Relaxed structures from a DFT study of the reaction Si-H* + Si2Cl6 → Si-Si(SiCl3)Cl2* + HCl (ligand exchange on a hydrogen-ended surface; SiCl3 = trichlorosilyl) on Si0.5Ge0.5(100)-(2×1), with one H on each dimer atom

They can include metastable forms and reference structures, such as a clean host or a free molecule. Learned potentials proposed many of the starting structures, and made any amorphous part.

A slab (Cl6Ge28H24Si30), relaxed in r2SCAN+rVV10 with the first 32 atoms held:
88
Lattice="11.0667 0 0 0 11.0667 0 0 0 30" pbc="T T F"
H 3.598 0.842 6.015
H 9.121 0.841 6.005
H 4.704 1.916 6.021
H 10.257 1.954 6.036
H 0.807 3.582 6.037
H 6.372 3.599 6.016
H 1.93 4.685 6.029
H 7.483 4.721 6.046
H 9.133 6.326 6.044
H 3.584 6.371 6
H 4.724 7.489 6.036
H 10.237 7.505 6.044
H 0.831 9.102 6.049
H 6.342 9.119 6.042
H 1.928 10.234 6.016
H 7.467 10.225 6.018
Ge 2.767 0 6.959
Ge 8.3 0 6.959
Si 0 2.767 6.959
Ge 5.533 2.767 6.959
Ge 2.767 5.533 6.959
Si 8.3 5.533 6.959
Si 0 8.3 6.959
Si 5.533 8.3 6.959
Si 1.383 1.383 8.343
Ge 6.917 1.383 8.343
Si 4.15 4.15 8.343
Ge 9.683 4.15 8.343
Si 1.383 6.917 8.343
Si 6.917 6.917 8.343
Ge 4.15 9.683 8.343
Ge 9.683 9.683 8.343
Si 2.724 2.807 9.676
Si 0.051 5.512 9.705
Ge 5.532 5.533 9.719
Ge 2.753 8.277 9.741
Si 8.26 8.302 9.689
Si 5.549 11.048 9.715
Ge 11.065 0.046 9.758
Ge 8.333 2.74 9.786
Ge 4.117 1.385 10.988
Ge 9.666 6.899 10.989
Si 1.368 4.127 11.139
Si 6.931 4.162 11.056
Si 1.396 9.703 11.053
Si 9.72 1.401 11.227
Ge 4.159 6.915 11.219
Ge 6.907 9.666 11.168
Ge 5.534 2.778 12.365
Si 8.276 5.54 12.354
Ge 11.056 8.328 12.361
Si 2.766 11.058 12.357
Si 0.04 2.762 12.587
Ge 2.731 5.488 12.622
Si 5.533 8.301 12.632
Ge 8.345 11.063 12.629
Si 1.462 1.286 13.834
Si 6.982 6.836 13.836
Si 4.081 9.769 13.829
Ge 6.835 1.439 13.924
Ge 9.626 4.233 13.852
Ge 1.292 6.992 13.929
Si 9.783 9.615 13.906
Ge 4.226 4.072 13.958
Si 5.011 0.441 15.097
Ge 3.28 2.157 15.147
Si 6.067 5.078 15.118
Si 10.501 6.075 15.096
Ge 8.778 7.801 15.105
Ge 2.27 8.879 15.13
Si 0.51 10.588 15.079
Ge 7.773 3.321 15.166
H 5.362 0.027 16.487
H 5.729 5.497 16.511
H 10.826 5.681 16.494
H 8.349 8.174 16.529
H 0.162 10.991 16.474
H 2.892 2.46 16.597
H 8.171 2.967 16.607
H 2.683 8.545 16.571
Cl 2.527 5.382 17.513
Cl 0.143 3.026 17.669
Cl 11.02 8.036 18.41
Si 1.029 4.582 18.643
Cl 8.643 5.684 18.567
Si 10.5 6.23 19.203
Cl 1.853 3.862 20.359
Cl 10.443 6.423 21.229

A slab (Cl6Ge28H24Si30), relaxed in r2SCAN+rVV10 with the first 32 atoms held:
88
Lattice="11.0667 0 0 0 11.0667 0 0 0 30" pbc="T T F"
H 3.598 0.842 6.015
H 9.121 0.841 6.005
H 4.704 1.916 6.021
H 10.257 1.954 6.036
H 0.807 3.582 6.037
H 6.372 3.599 6.016
H 1.93 4.685 6.029
H 7.483 4.721 6.046
H 9.133 6.326 6.044
H 3.584 6.371 6
H 4.724 7.489 6.036
H 10.237 7.505 6.044
H 0.831 9.102 6.049
H 6.342 9.119 6.042
H 1.928 10.234 6.016
H 7.467 10.225 6.018
Ge 2.767 0 6.959
Ge 8.3 0 6.959
Si 0 2.767 6.959
Ge 5.533 2.767 6.959
Ge 2.767 5.533 6.959
Si 8.3 5.533 6.959
Si 0 8.3 6.959
Si 5.533 8.3 6.959
Si 1.383 1.383 8.343
Ge 6.917 1.383 8.343
Si 4.15 4.15 8.343
Ge 9.683 4.15 8.343
Si 1.383 6.917 8.343
Si 6.917 6.917 8.343
Ge 4.15 9.683 8.343
Ge 9.683 9.683 8.343
Si 2.725 2.807 9.674
Si 0.051 5.513 9.702
Ge 5.532 5.534 9.721
Ge 2.754 8.277 9.741
Si 8.259 8.303 9.688
Si 5.55 11.047 9.714
Ge 11.066 0.045 9.76
Ge 8.332 2.742 9.787
Ge 4.118 1.384 10.984
Ge 9.666 6.9 10.985
Si 1.369 4.13 11.135
Si 6.933 4.166 11.06
Si 1.396 9.699 11.056
Si 9.716 1.399 11.227
Ge 4.162 6.919 11.223
Ge 6.905 9.665 11.168
Ge 5.533 2.777 12.363
Si 8.28 5.546 12.356
Ge 11.055 8.321 12.364
Si 2.771 11.055 12.353
Si 0.038 2.766 12.576
Ge 2.729 5.493 12.62
Si 5.537 8.304 12.642
Ge 8.341 11.057 12.63
Si 1.458 1.287 13.814
Ge 9.634 4.239 13.846
Si 6.99 6.84 13.847
Si 4.082 9.774 13.838
Ge 6.831 1.438 13.923
Ge 1.286 6.985 13.936
Si 9.78 9.608 13.907
Ge 4.226 4.075 13.952
Si 4.999 0.46 15.102
Ge 3.258 2.169 15.14
Si 6.076 5.069 15.106
Si 10.516 6.052 15.135
Ge 8.799 7.786 15.12
Ge 2.259 8.886 15.118
Si 0.505 10.597 15.065
Ge 7.783 3.318 15.151
H 5.352 0.07 16.497
H 5.751 5.47 16.503
H 10.826 5.653 16.538
H 0.163 11.008 16.459
H 2.83 2.479 16.581
H 8.189 2.978 16.595
H 8.391 8.156 16.554
H 2.651 8.569 16.566
Cl 2.771 5.428 17.342
Cl 5.503 8.42 17.771
Si 2.949 6.335 19.156
Cl 1.557 7.809 19.323
Si 5.091 7.23 19.369
Cl 6.451 5.721 19.467
Cl 2.66 4.96 20.626
Cl 5.175 8.336 21.074

A slab (Cl6Ge28H24Si30), relaxed in r2SCAN+rVV10 with the first 32 atoms held:
88
Lattice="11.0667 0 0 0 11.0667 0 0 0 30" pbc="T T F"
H 3.598 0.842 6.015
H 9.121 0.841 6.005
H 4.704 1.916 6.021
H 10.257 1.954 6.036
H 0.807 3.582 6.037
H 6.372 3.599 6.016
H 1.93 4.685 6.029
H 7.483 4.721 6.046
H 9.133 6.326 6.044
H 3.584 6.371 6
H 4.724 7.489 6.036
H 10.237 7.505 6.044
H 0.831 9.102 6.049
H 6.342 9.119 6.042
H 1.928 10.234 6.016
H 7.467 10.225 6.018
Ge 2.767 0 6.959
Ge 8.3 0 6.959
Si 0 2.767 6.959
Ge 5.533 2.767 6.959
Ge 2.767 5.533 6.959
Si 8.3 5.533 6.959
Si 0 8.3 6.959
Si 5.533 8.3 6.959
Si 1.383 1.383 8.343
Ge 6.917 1.383 8.343
Si 4.15 4.15 8.343
Ge 9.683 4.15 8.343
Si 1.383 6.917 8.343
Si 6.917 6.917 8.343
Ge 4.15 9.683 8.343
Ge 9.683 9.683 8.343
Si 2.725 2.808 9.676
Si 0.051 5.513 9.704
Ge 5.532 5.533 9.721
Ge 2.753 8.276 9.74
Si 8.259 8.303 9.689
Si 5.549 11.048 9.715
Ge 11.065 0.045 9.76
Ge 8.332 2.741 9.785
Ge 4.119 1.386 10.986
Ge 9.666 6.9 10.988
Si 1.369 4.13 11.139
Si 6.933 4.163 11.058
Si 1.394 9.698 11.054
Si 9.716 1.402 11.227
Ge 4.157 6.916 11.222
Ge 6.905 9.666 11.169
Si 2.767 11.054 12.349
Ge 5.537 2.778 12.366
Si 8.279 5.543 12.355
Ge 11.054 8.323 12.367
Si 0.036 2.768 12.58
Ge 2.727 5.492 12.628
Si 5.532 8.302 12.636
Ge 8.342 11.061 12.629
Si 1.459 1.287 13.813
Si 6.983 6.836 13.838
Si 4.078 9.771 13.83
Ge 6.833 1.437 13.928
Ge 9.631 4.24 13.854
Ge 1.282 6.989 13.945
Si 9.779 9.614 13.907
Ge 4.229 4.075 13.957
Si 5.002 0.446 15.099
Ge 3.269 2.159 15.129
Si 6.075 5.074 15.118
Si 10.499 6.066 15.133
Ge 8.781 7.797 15.11
Ge 2.262 8.89 15.128
Si 0.505 10.6 15.069
Ge 7.781 3.319 15.163
H 5.349 0.033 16.492
H 5.752 5.492 16.514
H 10.786 5.685 16.544
H 8.356 8.164 16.54
H 0.163 11.016 16.462
H 2.845 2.459 16.569
H 8.188 2.976 16.607
H 2.665 8.576 16.577
Cl 2.715 5.499 17.189
Cl 0.521 3.176 18.202
Si 1.803 4.64 18.796
Cl 4.641 2.481 19.066
Cl 0.767 6.059 19.82
Si 3.487 3.763 20.147
Cl 4.635 5.304 20.812
Cl 2.666 2.781 21.727

A slab (Cl6Ge28H24Si30), relaxed in r2SCAN+rVV10 with the first 32 atoms held:
88
Lattice="11.0667 0 0 0 11.0667 0 0 0 30" pbc="T T F"
H 3.598 0.842 6.015
H 9.121 0.841 6.006
H 4.704 1.916 6.021
H 10.257 1.954 6.036
H 0.807 3.582 6.037
H 6.372 3.599 6.017
H 1.93 4.685 6.029
H 7.483 4.721 6.046
H 9.133 6.326 6.044
H 3.584 6.371 6
H 4.724 7.488 6.036
H 10.237 7.505 6.044
H 0.831 9.102 6.049
H 6.342 9.119 6.042
H 1.928 10.234 6.017
H 7.467 10.225 6.018
Ge 2.767 0 6.959
Ge 8.3 0 6.959
Si 0 2.767 6.959
Ge 5.533 2.767 6.959
Ge 2.767 5.533 6.959
Si 8.3 5.533 6.959
Si 0 8.3 6.959
Si 5.533 8.3 6.959
Si 1.383 1.383 8.343
Ge 6.917 1.383 8.343
Si 4.15 4.15 8.343
Ge 9.683 4.15 8.343
Si 1.383 6.917 8.343
Si 6.917 6.917 8.343
Ge 4.15 9.683 8.343
Ge 9.683 9.683 8.343
Si 2.725 2.807 9.675
Si 0.051 5.513 9.701
Ge 5.533 5.534 9.723
Ge 2.756 8.275 9.74
Si 8.258 8.303 9.689
Si 5.55 11.047 9.713
Ge 11.064 0.045 9.761
Ge 8.33 2.743 9.787
Ge 4.119 1.383 10.984
Ge 9.667 6.899 10.984
Si 1.368 4.13 11.134
Si 6.932 4.165 11.064
Si 1.399 9.698 11.051
Si 9.712 1.4 11.227
Ge 4.163 6.919 11.225
Ge 6.903 9.667 11.169
Ge 5.532 2.774 12.368
Si 8.282 5.547 12.358
Ge 11.058 8.322 12.358
Si 2.771 11.051 12.351
Si 0.034 2.767 12.575
Ge 2.727 5.494 12.619
Si 5.535 8.309 12.645
Ge 8.337 11.06 12.633
Si 1.455 1.285 13.803
Si 6.995 6.848 13.844
Si 4.079 9.776 13.846
Ge 6.826 1.436 13.936
Ge 9.634 4.24 13.852
Ge 1.287 6.989 13.934
Si 9.782 9.609 13.897
Ge 4.215 4.072 13.952
Si 4.988 0.462 15.116
Ge 3.241 2.17 15.14
Si 6.075 5.067 15.082
Si 10.521 6.054 15.138
Ge 8.806 7.794 15.118
Ge 2.255 8.886 15.128
Si 0.502 10.599 15.059
Ge 7.783 3.32 15.16
H 5.337 0.06 16.511
H 5.731 5.492 16.468
H 10.851 5.657 16.538
H 8.405 8.196 16.54
H 0.154 11.017 16.45
H 2.773 2.483 16.565
H 8.186 2.989 16.606
H 2.635 8.563 16.579
Cl 2.896 5.491 17.504
Cl 5.548 8.208 17.729
Cl 5.183 3.201 18.379
Cl 7.822 5.913 18.603
Si 4.332 4.99 18.863
Si 5.976 6.676 19.003
Cl 3.434 4.791 20.679
Cl 5.99 7.416 20.899

A slab (Cl5Ge28H23Si30), relaxed in r2SCAN+rVV10 with the first 32 atoms held:
86
Lattice="11.0667 0 0 0 11.0667 0 0 0 30" pbc="T T F"
H 3.598 0.842 6.015
H 9.121 0.841 6.005
H 4.704 1.916 6.021
H 10.257 1.954 6.036
H 0.807 3.582 6.037
H 6.372 3.599 6.017
H 1.93 4.685 6.029
H 7.483 4.721 6.046
H 9.133 6.326 6.044
H 3.584 6.371 6
H 4.724 7.489 6.036
H 10.237 7.505 6.044
H 0.831 9.102 6.049
H 6.342 9.119 6.042
H 1.928 10.234 6.017
H 7.467 10.225 6.018
Ge 2.767 0 6.959
Ge 8.3 0 6.959
Si 0 2.767 6.959
Ge 5.533 2.767 6.959
Ge 2.767 5.533 6.959
Si 8.3 5.533 6.959
Si 0 8.3 6.959
Si 5.533 8.3 6.959
Si 1.383 1.383 8.343
Ge 6.917 1.383 8.343
Si 4.15 4.15 8.343
Ge 9.683 4.15 8.343
Si 1.383 6.917 8.343
Si 6.917 6.917 8.343
Ge 4.15 9.683 8.343
Ge 9.683 9.683 8.343
Si 2.723 2.807 9.676
Si 0.049 5.513 9.7
Ge 5.534 5.534 9.722
Ge 2.756 8.279 9.742
Si 8.257 8.304 9.69
Si 5.55 11.045 9.711
Ge -0.001 0.045 9.762
Ge 8.334 2.741 9.787
Ge 4.114 1.376 10.979
Ge 9.668 6.902 10.984
Si 1.363 4.131 11.135
Si 6.936 4.165 11.059
Si 1.399 9.701 11.057
Si 9.715 1.399 11.23
Ge 4.165 6.921 11.223
Ge 6.903 9.669 11.172
Ge 5.538 2.763 12.35
Si 8.283 5.548 12.355
Ge 11.058 8.321 12.361
Si 2.77 11.054 12.36
Si 0.034 2.767 12.581
Ge 2.723 5.501 12.612
Si 5.533 8.312 12.648
Ge 8.339 11.059 12.637
Si 1.458 1.291 13.818
Si 7.003 6.855 13.84
Ge 6.82 1.438 13.934
Ge 4.211 4.056 13.915
Ge 9.631 4.246 13.853
Ge 1.291 6.992 13.938
Si 9.781 9.606 13.903
Si 4.076 9.776 13.854
Si 4.992 0.458 15.121
Ge 3.256 2.174 15.15
Si 6.05 5.078 15.065
Si 10.533 6.049 15.14
Ge 8.817 7.784 15.13
Ge 2.249 8.892 15.135
Si 0.498 10.603 15.063
Ge 7.778 3.322 15.163
H 5.349 0.056 16.513
H 10.871 5.648 16.537
H 0.148 11.016 16.454
H 2.831 2.515 16.583
H 8.182 2.984 16.603
H 8.424 8.162 16.561
H 2.612 8.576 16.589
Si 5.241 5.872 17.117
Cl 3.211 5.53 17.274
Cl 5.533 7.906 17.307
Cl 5.896 2.846 18.822
Cl 8.247 5.214 18.865
Si 6.236 4.859 18.962
Cl 5.523 5.533 20.743

A slab (Cl5Ge28H23Si30), relaxed in r2SCAN+rVV10 with the first 32 atoms held:
86
Lattice="11.0667 0 0 0 11.0667 0 0 0 30" pbc="T T F"
H 3.598 0.842 6.015
H 9.121 0.841 6.005
H 4.704 1.916 6.021
H 10.257 1.954 6.036
H 0.807 3.582 6.037
H 6.372 3.599 6.017
H 1.93 4.685 6.029
H 7.483 4.721 6.046
H 9.133 6.326 6.044
H 3.584 6.371 6
H 4.724 7.489 6.036
H 10.237 7.505 6.044
H 0.831 9.102 6.049
H 6.342 9.119 6.042
H 1.928 10.234 6.017
H 7.467 10.225 6.018
Ge 2.767 0 6.959
Ge 8.3 0 6.959
Si 0 2.767 6.959
Ge 5.533 2.767 6.959
Ge 2.767 5.533 6.959
Si 8.3 5.533 6.959
Si 0 8.3 6.959
Si 5.533 8.3 6.959
Si 1.383 1.383 8.343
Ge 6.917 1.383 8.343
Si 4.15 4.15 8.343
Ge 9.683 4.15 8.343
Si 1.383 6.917 8.343
Si 6.917 6.917 8.343
Ge 4.15 9.683 8.343
Ge 9.683 9.683 8.343
Si 2.723 2.807 9.674
Si 0.05 5.512 9.703
Ge 5.534 5.533 9.718
Ge 2.756 8.278 9.743
Si 8.257 8.303 9.688
Si 5.549 11.048 9.716
Ge 11.064 0.047 9.757
Ge 8.334 2.739 9.788
Ge 4.115 1.385 10.985
Ge 9.664 6.899 10.986
Si 1.365 4.126 11.136
Si 6.93 4.161 11.057
Si 1.399 9.709 11.051
Si 9.718 1.395 11.231
Ge 4.168 6.917 11.222
Ge 6.906 9.666 11.171
Ge 5.53 2.778 12.363
Si 8.274 5.542 12.354
Ge 11.051 8.334 12.351
Si 2.766 11.061 12.359
Si 0.041 2.757 12.585
Ge 2.736 5.485 12.612
Si 5.541 8.305 12.644
Ge 8.342 11.056 12.638
Si 1.462 1.288 13.837
Ge 9.615 4.219 13.842
Si 6.991 6.832 13.849
Si 4.081 9.774 13.833
Ge 6.827 1.439 13.924
Ge 1.302 7.003 13.9
Si 9.789 9.607 13.915
Ge 4.222 4.072 13.955
Si 5.003 0.449 15.104
Si 6.055 5.079 15.119
Si 10.541 6.04 15.09
Ge 8.803 7.781 15.127
Ge 2.267 8.884 15.128
Si 0.511 10.593 15.081
Ge 3.271 2.167 15.156
Ge 7.757 3.323 15.166
H 5.361 0.032 16.491
H 5.711 5.493 16.51
H 0.162 10.996 16.475
H 2.875 2.491 16.6
H 8.137 2.97 16.608
H 8.383 8.148 16.555
H 2.67 8.551 16.569
Si 0.265 5.245 17.148
Cl 11.034 3.212 17.332
Cl 2.296 5.575 17.324
Cl 8.298 5.91 18.832
Cl 10.653 8.273 18.84
Si 10.308 6.261 18.976
Cl 10.977 5.585 20.774

A slab (Cl5Ge28H23Si30), relaxed in r2SCAN+rVV10 with the first 32 atoms held:
86
Lattice="11.0667 0 0 0 11.0667 0 0 0 30" pbc="T T F"
H 3.598 0.842 6.015
H 9.121 0.841 6.005
H 4.704 1.916 6.021
H 10.257 1.954 6.036
H 0.807 3.582 6.037
H 6.372 3.599 6.017
H 1.93 4.685 6.029
H 7.483 4.721 6.046
H 9.133 6.326 6.044
H 3.584 6.371 6
H 4.724 7.489 6.036
H 10.237 7.505 6.044
H 0.831 9.102 6.049
H 6.342 9.119 6.042
H 1.928 10.234 6.017
H 7.467 10.225 6.018
Ge 2.767 0 6.959
Ge 8.3 0 6.959
Si 0 2.767 6.959
Ge 5.533 2.767 6.959
Ge 2.767 5.533 6.959
Si 8.3 5.533 6.959
Si 0 8.3 6.959
Si 5.533 8.3 6.959
Si 1.383 1.383 8.343
Ge 6.917 1.383 8.343
Si 4.15 4.15 8.343
Ge 9.683 4.15 8.343
Si 1.383 6.917 8.343
Si 6.917 6.917 8.343
Ge 4.15 9.683 8.343
Ge 9.683 9.683 8.343
Si 2.722 2.81 9.673
Si 0.051 5.512 9.705
Ge 5.529 5.535 9.718
Ge 2.753 8.279 9.743
Si 8.262 8.301 9.688
Si 5.549 11.047 9.715
Ge 0 0.043 9.761
Ge 8.334 2.741 9.787
Ge 4.113 1.387 10.979
Ge 9.67 6.9 10.991
Si 1.368 4.128 11.14
Si 6.928 4.163 11.052
Si 1.397 9.7 11.062
Si 9.722 1.401 11.228
Ge 4.158 6.916 11.223
Ge 6.909 9.663 11.165
Si 8.269 5.547 12.349
Si 2.764 0.001 12.354
Ge 5.531 2.776 12.355
Ge 11.061 8.317 12.377
Si 0.045 2.763 12.588
Ge 2.733 5.483 12.627
Si 5.536 8.303 12.633
Ge 8.348 11.057 12.624
Si 1.468 1.294 13.842
Ge 9.612 4.229 13.834
Si 6.982 6.836 13.842
Si 4.084 9.778 13.815
Ge 6.831 1.432 13.905
Si 9.791 9.619 13.91
Ge 4.233 4.07 13.956
Ge 1.306 6.986 13.956
Si 5.014 0.443 15.092
Ge 7.766 3.305 15.148
Si 6.073 5.07 15.117
Si 10.49 6.062 15.112
Ge 8.78 7.811 15.113
Ge 2.283 8.897 15.125
Si 0.516 10.596 15.083
Ge 3.288 2.165 15.156
H 5.376 0.02 16.477
H 5.749 5.479 16.513
H 8.369 8.171 16.546
H 0.169 10.995 16.479
H 2.915 2.491 16.605
H 8.156 2.923 16.579
H 2.732 8.593 16.556
Cl 0.128 3.214 17.204
Si 10.708 5.221 17.281
Cl 3.089 5.882 17.83
Cl 8.914 5.423 18.28
Si 1.247 6.172 18.674
Cl 0.869 8.174 18.844
Cl 1.237 5.337 20.529

A slab (Cl5Ge28H23Si30), relaxed in r2SCAN+rVV10 with the first 32 atoms held:
86
Lattice="11.0667 0 0 0 11.0667 0 0 0 30" pbc="T T F"
H 3.598 0.842 6.015
H 9.121 0.841 6.006
H 4.704 1.916 6.021
H 10.257 1.954 6.036
H 0.807 3.582 6.037
H 6.372 3.599 6.017
H 1.93 4.685 6.029
H 7.483 4.721 6.046
H 9.133 6.326 6.044
H 3.584 6.371 6
H 4.724 7.488 6.036
H 10.237 7.505 6.044
H 0.831 9.102 6.049
H 6.342 9.119 6.042
H 1.928 10.234 6.017
H 7.467 10.225 6.018
Ge 2.767 0 6.959
Ge 8.3 0 6.959
Si 0 2.767 6.959
Ge 5.533 2.767 6.959
Ge 2.767 5.533 6.959
Si 8.3 5.533 6.959
Si 0 8.3 6.959
Si 5.533 8.3 6.959
Si 1.383 1.383 8.343
Ge 6.917 1.383 8.343
Si 4.15 4.15 8.343
Ge 9.683 4.15 8.343
Si 1.383 6.917 8.343
Si 6.917 6.917 8.343
Ge 4.15 9.683 8.343
Ge 9.683 9.683 8.343
Si 2.723 2.807 9.676
Si 0.049 5.513 9.7
Ge 5.534 5.534 9.721
Ge 2.755 8.278 9.742
Si 8.257 8.304 9.69
Si 5.549 11.045 9.712
Ge 11.065 0.044 9.762
Ge 8.333 2.741 9.787
Ge 4.114 1.376 10.98
Ge 9.668 6.902 10.985
Si 1.363 4.131 11.135
Si 6.935 4.164 11.06
Si 1.398 9.7 11.057
Si 9.714 1.398 11.23
Ge 4.166 6.921 11.223
Ge 6.902 9.668 11.172
Ge 5.537 2.764 12.352
Si 8.283 5.547 12.356
Ge 11.058 8.322 12.362
Si 2.771 11.053 12.361
Si 0.034 2.766 12.581
Ge 2.723 5.5 12.612
Si 5.533 8.311 12.649
Ge 8.339 11.06 12.637
Si 1.458 1.289 13.817
Si 7.003 6.854 13.841
Ge 6.82 1.437 13.934
Ge 4.21 4.057 13.918
Ge 9.631 4.245 13.855
Ge 1.291 6.991 13.936
Si 9.781 9.606 13.904
Si 4.077 9.774 13.855
Si 4.992 0.457 15.122
Ge 3.255 2.172 15.15
Si 6.05 5.078 15.068
Si 10.534 6.049 15.141
Ge 8.817 7.782 15.129
Ge 2.249 8.89 15.136
Si 0.499 10.601 15.063
Ge 7.777 3.321 15.164
H 5.35 0.058 16.514
H 10.874 5.648 16.537
H 0.148 11.016 16.454
H 2.825 2.51 16.582
H 8.18 2.984 16.605
H 8.426 8.163 16.56
H 2.612 8.57 16.589
Si 5.254 5.876 17.123
Cl 3.227 5.519 17.302
Cl 5.528 7.916 17.29
Cl 8.285 5.254 18.84
Cl 5.941 2.881 18.877
Si 6.275 4.897 18.971
Cl 5.587 5.607 20.749

A slab (Cl5Ge28H23Si30), relaxed in r2SCAN+rVV10 with the first 32 atoms held:
86
Lattice="11.0667 0 0 0 11.0667 0 0 0 30" pbc="T T F"
H 3.598 0.842 6.015
H 9.121 0.841 6.006
H 4.704 1.916 6.021
H 10.257 1.954 6.036
H 0.807 3.582 6.037
H 6.372 3.599 6.017
H 1.93 4.685 6.029
H 7.483 4.721 6.046
H 9.133 6.326 6.044
H 3.584 6.371 6
H 4.724 7.488 6.036
H 10.237 7.505 6.044
H 0.831 9.102 6.049
H 6.342 9.119 6.042
H 1.928 10.234 6.017
H 7.467 10.225 6.018
Ge 2.767 0 6.959
Ge 8.3 0 6.959
Si 0 2.767 6.959
Ge 5.533 2.767 6.959
Ge 2.767 5.533 6.959
Si 8.3 5.533 6.959
Si 0 8.3 6.959
Si 5.533 8.3 6.959
Si 1.383 1.383 8.343
Ge 6.917 1.383 8.343
Si 4.15 4.15 8.343
Ge 9.683 4.15 8.343
Si 1.383 6.917 8.343
Si 6.917 6.917 8.343
Ge 4.15 9.683 8.343
Ge 9.683 9.683 8.343
Si 2.726 2.808 9.67
Si 0.051 5.514 9.703
Ge 5.533 5.535 9.724
Ge 2.756 8.276 9.744
Si 8.257 8.301 9.684
Si 5.549 11.044 9.715
Ge 11.065 0.045 9.76
Ge 8.329 2.745 9.789
Ge 4.115 1.384 10.978
Ge 9.662 6.901 10.984
Si 1.381 4.135 11.131
Si 6.93 4.168 11.069
Si 1.397 9.699 11.056
Si 9.713 1.401 11.225
Ge 4.165 6.919 11.231
Ge 6.899 9.651 11.167
Ge 5.527 2.772 12.365
Si 8.278 5.553 12.365
Ge 11.053 8.319 12.359
Si 2.771 11.057 12.351
Si 0.048 2.772 12.559
Ge 2.734 5.499 12.633
Ge 8.334 11.046 12.613
Si 5.533 8.3 12.662
Si 1.459 1.297 13.802
Ge 9.661 4.251 13.827
Si 4.075 9.782 13.847
Ge 6.817 1.408 13.906
Si 7.003 6.845 13.881
Ge 1.282 6.995 13.941
Si 9.773 9.608 13.893
Ge 4.22 4.06 13.973
Si 0.485 10.618 15.043
Si 4.99 0.458 15.123
Ge 7.838 3.26 15.095
Si 6.117 5.018 15.104
Si 10.523 6.055 15.149
Ge 8.811 7.802 15.143
Ge 2.233 8.912 15.113
Ge 3.241 2.165 15.162
H 0.141 11.029 16.436
H 5.36 0.052 16.509
H 8.253 2.914 16.532
H 10.858 5.636 16.54
H 2.78 2.503 16.584
H 8.386 8.208 16.559
H 2.584 8.628 16.572
Si 5.997 5.109 17.435
Cl 2.621 6.059 17.886
Cl 5.476 3.215 18.081
Cl 4.979 8.448 18.086
Cl 7.851 5.586 18.206
Si 4.509 6.51 18.536
Cl 4.582 6.269 20.555
